gaseous ReO2Cl3⁺, doublet, cation of: trichlorodioxorhenium by ωB97X-D3(BJ) → max. bond angle Cl-Re-O 125 °, bond angle ∠(O–Re–O) 108 °